First-principles data

Crystal  Space group  Functional  Result
Rh6Mg5P  Immm  r²SCAN  unscreened plasma energy of free electrons 4.57 eV; least unscreened plasma energy over polarisations 4.04 eV; lowest plasmon 17.48 eV; plasmonic quality −ε1/ε2 at 633 nm 0.29; sunlight absorbed by an opaque piece 40 %; daylight through a 10 nm film 28 %
Co3FeTi2  P-3m1  r²SCAN  unscreened plasma energy of free electrons 3.61 eV; least unscreened plasma energy over polarisations 3.27 eV; lowest plasmon 15.59 eV; sunlight absorbed by an opaque piece 47 %; daylight through a 10 nm film 17 %; width of hyperbolic range 0.00 eV